GaPdSr (#189) was studied in r2SCAN meta-GGA, where its formation energy per atom equals -0.63 eV per atom. GaAl₂InAs₂P₂ (#8) was studied in PET-MAD-S 1.6 (machine-learned potential), where its formation energy per atom equals -0.52 eV per atom. CuRhSc₂ (#225) was studied in vdW-DF3-opt1, where its formation energy per atom equals -0.68 eV per atom. InGa₂B₂Bi₅ (#160) was studied in MACE-MPA-0 (machine-learned potential), where its formation energy per atom equals 0.42 eV per atom. Within OFR2, InFeHf₂ (#123) is found to have a formation energy per atom of -0.26 eV per atom. Within MACE-MPA-0 (machine-learned potential), Zr₂TaSe₄Te₂ (#156) (remark: doubtful: it includes the strain energy of another functional's geometry) is found to have a formation energy per atom of -0.94 eV per atom. Within r2SCAN+D3(BJ), SnPdTi₆ (#147) is found to have a formation energy per atom of -0.38 eV per atom. CrS₂ (#164) was studied in rev-vdW-DF2, where its formation energy per atom equals -0.69 eV per atom. Within r2SCAN meta-GGA, PbSrTeO₆ (#149) is found to have a formation energy per atom of -1.70 eV per atom. Cd₂PbS₃ (#156) was studied in DFT-LDA (remark: doubtful: it includes the strain energy of another functional's geometry), where its formation energy per atom equals -0.52 eV per atom. Within GGA-PBEsol, Ir₃MoHf₄ (#139) is found to have a formation energy per atom of -0.78 eV per atom. Within DFT-LDA, AlInBSb₃ (#8) (57% unlike-species pairs, Cm ordering) is found to have a formation energy per atom of 0.15 eV per atom. Al₆Ga₂Rh (#189) was studied in r2SCAN meta-GGA, where its formation energy per atom equals -0.27 eV per atom. YSeCl (Pmmn) was studied in rev-vdW-DF2, where its formation energy per atom equals -2.17 eV per atom. HfNiSi3 (Cmmm) was studied in HSE06 hybrid DFT, where its formation energy per atom equals -0.58 eV per atom. SnCdPb₂S₄ (#160) was studied in SCAN (remark: doubtful: it includes the strain energy of another functional's geometry), where its formation energy per atom equals -0.57 eV per atom.